Calculations on B-O5Ta2 in #15 (-1.5% biaxial strain in the (001) plane, other dimensions held) with r²SCAN yield a mean distance to the closest neighbouring atom of 1.884 Å, a minimum first-shell distance around O of 1.835 Å and a longest O–neighbour distance in the first coordination sphere of 2.156 Å. Calculations on Ta2Ru in P-3m1 with PBEsol+DMFT yield a maximum long-time d-shell magnetic moment in the paramagnetic phase of 0.027 μB, a max. d-shell μ_inst of 1.504 μB and a quasiparticle mass enhancement of 1.038. With PBEsol, we obtain for LaYTa2O8 in C2 a static dielectric constant ε0 of 21.0. With PBEsol, we obtain for tetragonal AgCaGe2Pt in #119 a c33 of 150.1 GPa, a c44 of 30.67 GPa, a Voigt-Reuss-Hill Poisson ratio ν_VRH of 0.364, an isotropic aggregate VP of 3.951 km s⁻¹, a polycrystalline transverse sound velocity of 1.829 km s⁻¹ and a θD^el of 229.1 K. Calculations on Ni4CuAgAl2 in Cmmm with HSE06 yield a mean atomic volume of 12.1 A^3/atom. With AM05, we obtain for tetragonal AuPdSn in #107 (remark: doubtful) a mean magnitude of the group velocity on the Fermi surface of 9.365 10⁵ m/s. With r²SCAN, we obtain for tetragonal As4BeGe2Zn in #82 (+1% uniaxial strain along [110], other dimensions held) an E(ε) − E(0) of 0.959 meV atom⁻¹ and a uniaxial stress (+ tensile, − compressive) of 1.437 GPa. With PBEsol, we obtain for rhombohedral GeSSnTe in #160 (+2.4% biaxial strain in the (0001) plane, other dimensions held) a calculated lowest direct bandgap of 0.268 eV. With r²SCAN, we obtain for orthorhombic GeLu3Se2 in #71 (on the lattice of Sc3GeSe2) (remark: without LO-TO splitting) a maximum zone-center phonon frequency (no LO-TO splitting) of 237 cm-1. With r²SCAN, we obtain for tetragonal Ge2Ta in #129 a density of states within about 0.2 eV of the Fermi energy of 0.353 states/eV per atom, a direction-averaged ωp of 4.338 eV, an in-plane Drude plasma frequency of 5.001 eV, an ωp ∥ c of 2.535 eV, a direction-averaged ρλ of 16.12 10⁻¹⁶ Ω m² and a ρ0λ within the basal plane of 12.02 10⁻¹⁶ Ω m². With MACE-MPA-0 (machine-learned potential), we obtain for tetragonal AuBa2Sr2Zn in #115 a Voigt–Reuss–Hill shear modulus of 7.28 GPa, an isotropic Young's modulus in the Voigt–Reuss–Hill (VRH) scheme of 19.39 GPa, a highest phonon frequency at q = 0 for the cell used in the calculation of 104.5 cm-1, an enthalpy of mixing ΔH_mix from the P4/mmm end members Sr4ZnAu and Ba4ZnAu of 3.012 meV atom⁻¹, a Voigt-Reuss-Hill Poisson ratio ν_VRH of 0.332 and an isotropic aggregate VP of 2.498 km s⁻¹. Calculations on Ti6Ge2Si in P-62m with PBEsol yield a formation energy per atom of -0.72 eV per atom. Calculations on monoclinic CCa2Ge2Mn2 in #12 with LDA yield a density of states within about 0.2 eV of the Fermi energy of 0.756 states/eV per atom, a spin polarization around the Fermi energy of -41.06 % and a max. atomic spin moment ms of 1.260 μB. Calculations on tetragonal Cu2GaRh in #123 with PBEsol yield a minimum optical phonon frequency ω_min at the Γ point (imaginary modes negative) of 144.2 cm-1. Calculations on L21 Fe2MnSi with v2-sregTM yield a density of states within about 0.2 eV of the Fermi energy of 0.977 states/eV per atom, a mean magnitude of the group velocity on the Fermi surface of 1.336 10⁵ m/s, a spin polarization around the Fermi energy of 99.10 % and a max. atomic spin moment ms of 2.415 μB. Calculations on SrGeF6 in Fm-3m with PET-MAD-S 1.6 (machine-learned potential) yield a mean atomic volume of 18.7 A^3/atom.